First-principles data

Within WC, NTiY3 (Pm-3m) is found to have a density of states within about 0.2 eV of the Fermi level of 1.257 states/eV per atom, a spin polarisation near the Fermi level of 14.60 % and a largest spin moment on one atom of 1.351 μB.
AlHf5Zn4 (P4/mmm) was studied in PBEsol, where its density of states within about 0.2 eV of the Fermi level equals 0.461 states/eV per atom.
Within GAM, WZr2Mo2C5 (R3m) is found to have a density of states within about 0.2 eV of the Fermi level of 0.529 states/eV per atom.
In3AlP4 (R-3m) (+3% uniaxial strain along [0001]) was studied in PBEsol (remark: doubtful), where its density of states within about 0.2 eV of the Fermi level equals 0.486 states/eV per atom and its energy relative to the unstrained cell equals 4.226 meV/atom.
Within LDA, Al2Co3Cu3 (Amm2) is found to have a density of states within about 0.2 eV of the Fermi level of 0.931 states/eV per atom, a spin polarisation near the Fermi level of -50.11 % and a largest spin moment on one atom of 0.889 μB.
Within r²SCAN, TiRhCu4 (F-43m) is found to have a density of states within about 0.2 eV of the Fermi level of 0.731 states/eV per atom.
Within HSE06, Cu2Ga2Sn (P-3m1) is found to have a density of states within about 0.2 eV of the Fermi level of 0.269 states/eV per atom.
Br (I4/mmm) was studied in rVV10, where its density of states within about 0.2 eV of the Fermi level equals 0.463 states/eV per atom and its mean Fermi velocity equals 11.98 10⁵ m/s.
AsCdI (P21/m) was studied in rev-vdW-DF2, where its density of states within about 0.2 eV of the Fermi level equals 0.196 states/eV per atom.
A15 Nb3Sb (-1% uniaxial strain parallel to [001]) was studied in PBEsol, where its density of states within about 0.2 eV of the Fermi level equals 0.574 states/eV per atom, its energy relative to the unstrained cell equals 1.872 meV/atom and its uniaxial stress, positive in tension equals -3.060 GPa.
Within optB88-vdW+SOC, AlCo2Mn (Fm-3m) is found to have a density of states within about 0.2 eV of the Fermi level of 0.506 states/eV per atom, a largest spin moment on one atom of 2.582 μB and a largest orbital moment on one atom, in size of 0.016 μB.
Within HSEsol, IrIn4 (Im-3m) (remark: doubtful) is found to have a density of states within about 0.2 eV of the Fermi level of 0.647 states/eV per atom.
AlRu2Ta2 (P4/mbm) was studied in r²SCAN, where its density of states within about 0.2 eV of the Fermi level equals 0.667 states/eV per atom.
Within LDA, GaLaSn (P6/mmm) is found to have a density of states within about 0.2 eV of the Fermi level of 0.376 states/eV per atom.
RuZn7 (Fm-3m) (+2% uniaxial strain parallel to [001]) was studied in vdW-DF3-opt1, where its density of states within about 0.2 eV of the Fermi level equals 0.490 states/eV per atom.
CaS3Si (Pm-3m) was studied in WC, where its density of states within about 0.2 eV of the Fermi level equals 0.372 states/eV per atom, its shear modulus (Hill average) equals 41.18 GPa, its Young's modulus (Hill average) equals 105.0 GPa, its elastic constant C11 equals 137.3 GPa, its elastic constant C12 equals 48.29 GPa and its elastic constant C44 equals 39.09 GPa.